Relaxed structures from a DFT study of AlBr2Cl adsorbed on Al-terminated D023-ZrAl3(110)

They can include metastable forms and reference structures, such as a clean host or a free molecule. Learned potentials proposed many of the starting structures, and made any amorphous part.

A slab (Al67Br2ClZr18), relaxed in rev-vdW-DF2 with the first 48 atoms held:
88
Lattice="12.1265 0 0 -0.2084 12.1247 0 0 0 25" pbc="T T F"
Al 6.063 0 6
Al 0.993 1.01 6
Al 8.05 2.021 6
Al 2.979 3.031 6
Al 10.036 4.042 6
Al 4.966 5.052 6
Al -0.104 6.062 6
Al 6.952 7.073 6
Al 1.882 8.083 6
Al 8.938 9.094 6
Al 3.869 10.104 6
Al 10.925 11.114 6
Al 3.529 0.505 7.417
Zr 10.662 1.439 7.417
Zr 5.437 2.602 7.417
Al 0.444 3.537 7.417
Al 7.502 4.546 7.417
Zr 2.508 5.481 7.417
Zr 9.41 6.644 7.417
Al 4.416 7.579 7.417
Al 11.474 8.588 7.417
Zr 6.481 9.523 7.417
Zr 1.256 10.685 7.417
Al 8.389 11.62 7.417
Al 6.063 0 8.834
Al 0.993 1.01 8.834
Al 8.05 2.021 8.834
Al 2.979 3.031 8.834
Al 10.036 4.042 8.834
Al 4.966 5.052 8.834
Al -0.104 6.062 8.834
Al 6.952 7.073 8.834
Al 1.882 8.083 8.834
Al 8.938 9.094 8.834
Al 3.869 10.104 8.834
Al 10.925 11.114 8.834
Zr 3.451 0.581 10.25
Al 10.584 1.516 10.25
Al 5.515 2.525 10.25
Zr 0.522 3.46 10.25
Zr 7.423 4.623 10.25
Al 2.43 5.558 10.25
Al 9.488 6.567 10.25
Zr 4.495 7.502 10.25
Zr 11.396 8.665 10.25
Al 6.403 9.599 10.25
Al 1.334 10.608 10.25
Zr 8.467 11.543 10.25
Al 6.064 0.001 11.598
Al 8.049 2.016 11.597
Al 10.027 4.044 11.573
Al -0.103 6.064 11.585
Al 1.879 8.079 11.582
Al 3.869 10.104 11.561
Al 0.994 1.016 11.705
Al 2.969 3.013 11.711
Al 4.982 5.059 11.708
Al 6.941 7.061 11.714
Al 8.951 9.113 11.722
Al 10.904 11.102 11.723
Zr 9.426 6.647 13.041
Zr 6.465 9.527 13.041
Zr 1.256 10.668 13.042
Zr 10.646 1.461 13.056
Zr 5.45 2.582 13.076
Zr 2.519 5.469 13.056
Al 7.464 4.609 13.338
Al 3.458 0.557 13.388
Al 0.524 3.462 13.447
Al 4.482 7.512 13.39
Al 11.404 8.658 13.428
Al 8.411 11.602 13.447
Al 10.066 4.071 14.217
Al -0.093 6.067 14.238
Al 1.877 8.062 14.234
Al 3.846 10.057 14.196
Al 8.084 2.1 14.336
Al 5.817 12.044 14.335
Al 0.983 0.989 14.508
Al 4.978 5.077 14.508
Al 6.951 7.058 14.53
Al 8.931 9.118 14.542
Al 10.899 11.113 14.543
Al 2.982 3.068 14.645
Al 5.543 2.3 15.867
Cl 5.642 0.107 16.684
Br 7.597 2.921 16.985
Br 3.563 2.959 17.214

A slab (Al67Br2ClZr18), relaxed in rev-vdW-DF2 with the first 48 atoms held:
88
Lattice="12.1265 0 0 -0.2084 12.1247 0 0 0 25" pbc="T T F"
Al 6.063 0 6
Al 0.993 1.01 6
Al 8.05 2.021 6
Al 2.979 3.031 6
Al 10.036 4.042 6
Al 4.966 5.052 6
Al -0.104 6.062 6
Al 6.952 7.073 6
Al 1.882 8.083 6
Al 8.938 9.094 6
Al 3.869 10.104 6
Al 10.925 11.114 6
Al 3.529 0.505 7.417
Zr 10.662 1.439 7.417
Zr 5.437 2.602 7.417
Al 0.444 3.537 7.417
Al 7.502 4.546 7.417
Zr 2.508 5.481 7.417
Zr 9.41 6.644 7.417
Al 4.416 7.579 7.417
Al 11.474 8.588 7.417
Zr 6.481 9.523 7.417
Zr 1.256 10.685 7.417
Al 8.389 11.62 7.417
Al 6.063 0 8.834
Al 0.993 1.01 8.834
Al 8.05 2.021 8.834
Al 2.979 3.031 8.834
Al 10.036 4.042 8.834
Al 4.966 5.052 8.834
Al -0.104 6.062 8.834
Al 6.952 7.073 8.834
Al 1.882 8.083 8.834
Al 8.938 9.094 8.834
Al 3.869 10.104 8.834
Al 10.925 11.114 8.834
Zr 3.451 0.581 10.25
Al 10.584 1.516 10.25
Al 5.515 2.525 10.25
Zr 0.522 3.46 10.25
Zr 7.423 4.623 10.25
Al 2.43 5.558 10.25
Al 9.488 6.567 10.25
Zr 4.495 7.502 10.25
Zr 11.396 8.665 10.25
Al 6.403 9.599 10.25
Al 1.334 10.608 10.25
Zr 8.467 11.543 10.25
Al 8.051 2.028 11.567
Al 10.03 4.039 11.611
Al 12.02 6.061 11.571
Al 1.885 8.086 11.583
Al 3.868 10.102 11.586
Al 5.863 12.121 11.586
Al 1.003 1.028 11.712
Al 2.981 3.032 11.692
Al 4.986 5.069 11.722
Al 6.94 7.053 11.723
Al 8.948 9.101 11.71
Al 10.912 11.105 11.707
Zr 2.505 5.5 13.041
Zr 9.426 6.634 13.045
Zr 6.465 9.519 13.043
Zr 10.643 1.448 13.083
Zr 5.454 2.587 13.05
Zr 1.251 10.69 13.056
Al 3.453 0.581 13.442
Al 0.507 3.477 13.389
Al 7.476 4.578 13.426
Al 4.485 7.512 13.424
Al 11.415 8.642 13.395
Al 8.441 11.532 13.358
Al 8.021 1.963 14.215
Al -0.089 6.093 14.212
Al 1.886 8.1 14.236
Al 3.862 10.106 14.242
Al 5.845 12.104 14.239
Al 10.065 4.099 14.366
Al 2.996 3.064 14.478
Al 4.99 5.06 14.542
Al 6.955 7.046 14.542
Al 8.94 9.093 14.52
Al 10.921 11.077 14.505
Al 0.991 0.974 14.634
Al 10.547 1.613 15.922
Cl 10.207 3.792 16.717
Br 0.678 1.325 17.108
Br 9.117 0.413 17.334

A slab (Al67Br2ClZr18), relaxed in rev-vdW-DF2 with the first 48 atoms held:
88
Lattice="12.1265 0 0 -0.2084 12.1247 0 0 0 25" pbc="T T F"
Al 6.063 0 6
Al 0.993 1.01 6
Al 8.05 2.021 6
Al 2.979 3.031 6
Al 10.036 4.042 6
Al 4.966 5.052 6
Al -0.104 6.062 6
Al 6.952 7.073 6
Al 1.882 8.083 6
Al 8.938 9.094 6
Al 3.869 10.104 6
Al 10.925 11.114 6
Al 3.529 0.505 7.417
Zr 10.662 1.439 7.417
Zr 5.437 2.602 7.417
Al 0.444 3.537 7.417
Al 7.502 4.546 7.417
Zr 2.508 5.481 7.417
Zr 9.41 6.644 7.417
Al 4.416 7.579 7.417
Al 11.474 8.588 7.417
Zr 6.481 9.523 7.417
Zr 1.256 10.685 7.417
Al 8.389 11.62 7.417
Al 6.063 0 8.834
Al 0.993 1.01 8.834
Al 8.05 2.021 8.834
Al 2.979 3.031 8.834
Al 10.036 4.042 8.834
Al 4.966 5.052 8.834
Al -0.104 6.062 8.834
Al 6.952 7.073 8.834
Al 1.882 8.083 8.834
Al 8.938 9.094 8.834
Al 3.869 10.104 8.834
Al 10.925 11.114 8.834
Zr 3.451 0.581 10.25
Al 10.584 1.516 10.25
Al 5.515 2.525 10.25
Zr 0.522 3.46 10.25
Zr 7.423 4.623 10.25
Al 2.43 5.558 10.25
Al 9.488 6.567 10.25
Zr 4.495 7.502 10.25
Zr 11.396 8.665 10.25
Al 6.403 9.599 10.25
Al 1.334 10.608 10.25
Zr 8.467 11.543 10.25
Al 6.055 0.004 11.585
Al 8.05 2.023 11.586
Al 10.032 4.038 11.582
Al -0.102 6.063 11.571
Al 1.888 8.086 11.611
Al 3.866 10.097 11.567
Al 1.006 1.02 11.707
Al 2.97 3.024 11.711
Al 4.978 5.072 11.723
Al 6.932 7.056 11.722
Al 8.937 9.093 11.692
Al 10.915 11.096 11.712
Zr 5.453 2.606 13.043
Zr 2.492 5.491 13.045
Zr 9.414 6.625 13.041
Zr 6.463 9.538 13.05
Zr 10.666 1.435 13.055
Zr 1.276 10.678 13.084
Al 3.477 0.594 13.358
Al 0.502 3.484 13.393
Al 7.434 4.612 13.423
Al 4.441 7.547 13.428
Al 11.411 8.648 13.389
Al 8.465 11.544 13.441
Al 6.073 0.021 14.238
Al 8.056 2.019 14.241
Al 10.032 4.025 14.236
Al 12.008 6.031 14.212
Al 3.896 10.164 14.217
Al 1.851 8.026 14.367
Al 0.995 1.05 14.505
Al 2.977 3.031 14.52
Al 4.963 5.079 14.542
Al 6.928 7.064 14.541
Al 8.921 9.06 14.477
Al 10.926 11.152 14.635
Al 1.373 10.511 15.926
Cl 1.701 8.331 16.718
Br 11.246 10.807 17.11
Br 2.818 11.694 17.335

A slab (Al67Br2ClZr18), relaxed in rev-vdW-DF2 with the first 48 atoms held:
88
Lattice="12.1265 0 0 -0.2084 12.1247 0 0 0 25" pbc="T T F"
Al 6.063 0 6
Al 0.993 1.01 6
Al 8.05 2.021 6
Al 2.979 3.031 6
Al 10.036 4.042 6
Al 4.966 5.052 6
Al -0.104 6.062 6
Al 6.952 7.073 6
Al 1.882 8.083 6
Al 8.938 9.094 6
Al 3.869 10.104 6
Al 10.925 11.114 6
Al 3.529 0.505 7.417
Zr 10.662 1.439 7.417
Zr 5.437 2.602 7.417
Al 0.444 3.537 7.417
Al 7.502 4.546 7.417
Zr 2.508 5.481 7.417
Zr 9.41 6.644 7.417
Al 4.416 7.579 7.417
Al 11.474 8.588 7.417
Zr 6.481 9.523 7.417
Zr 1.256 10.685 7.417
Al 8.389 11.62 7.417
Al 6.063 0 8.834
Al 0.993 1.01 8.834
Al 8.05 2.021 8.834
Al 2.979 3.031 8.834
Al 10.036 4.042 8.834
Al 4.966 5.052 8.834
Al -0.104 6.062 8.834
Al 6.952 7.073 8.834
Al 1.882 8.083 8.834
Al 8.938 9.094 8.834
Al 3.869 10.104 8.834
Al 10.925 11.114 8.834
Zr 3.451 0.581 10.25
Al 10.584 1.516 10.25
Al 5.515 2.525 10.25
Zr 0.522 3.46 10.25
Zr 7.423 4.623 10.25
Al 2.43 5.558 10.25
Al 9.488 6.567 10.25
Zr 4.495 7.502 10.25
Zr 11.396 8.665 10.25
Al 6.403 9.599 10.25
Al 1.334 10.608 10.25
Zr 8.467 11.543 10.25
Al 6.073 0.001 11.602
Al 8.046 2.012 11.562
Al 10.03 4.044 11.589
Al -0.101 6.065 11.587
Al 1.878 8.079 11.585
Al 3.87 10.107 11.584
Al 0.986 1.005 11.68
Al 2.968 3.018 11.705
Al 4.979 5.065 11.709
Al 6.952 7.077 11.691
Al 8.955 9.117 11.723
Al 10.904 11.095 11.723
Zr 10.637 1.453 13.043
Zr 9.432 6.645 13.039
Zr 6.466 9.541 13.047
Zr 1.261 10.662 13.038
Zr 5.445 2.592 13.076
Zr 2.516 5.479 13.069
Al 7.429 4.644 13.348
Al 3.456 0.562 13.37
Al 0.498 3.469 13.411
Al 4.492 7.513 13.441
Al 11.411 8.651 13.416
Al 8.418 11.587 13.418
Al 8.066 2.071 14.2
Al 10.036 4.059 14.241
Al -0.094 6.062 14.243
Al 1.887 8.073 14.24
Al 3.86 10.09 14.231
Al 5.84 12.09 14.343
Al 0.96 0.971 14.447
Al 6.984 7.099 14.474
Al 8.947 9.124 14.542
Al 10.899 11.102 14.542
Al 2.928 3.064 14.581
Al 4.976 5.068 14.595
Al 5.35 2.46 15.872
Cl 3.174 2.43 16.852
Br 6.218 0.503 17.018
Br 5.911 4.512 17.094
